{"formula": "H_i near the interface of Al0.25Ga0.75N grown pseudomorphically on GaN(0001)", "case": "N-face (000-1) GaN against Al0.25Ga0.75N, interface 2, 2.5 Å into the GaN, neighbours 1 N (charge +1) or 3 Ga (charge -1)", "xc": "DFT (r2SCAN)", "remark": "one site in one model; a metastable level in HSE06; the same calculation in HSE06 missed its lab check", "transition level above valence band of GaN (0/-1) [eV]": 1.48}